Calculated properties

compound; symmetry; system; theory; remark; result
YScAuGa; P42/mmc, tetragonal; -; GGA-PBEsol; doubtful; energy per atom referenced to the F-43m atomic arrangement -3.334 meV/atom
MgZn5O6; R3; -1% biaxial strain in the (0001) plane; MACE-MPA-0 (machine-learned potential); -; V/N 12.2 Å³/atom
YPd3N2I2; Cc, monoclinic; -; GGA-PBE; -; V/N 23.2 Å³/atom
Mo3C; Cmcm, orthorhombic; at 6 GPa; GGA-PBE; -; D(E) averaged from about 0.2 eV below to about 0.2 eV above EF 0.646 states/eV per atom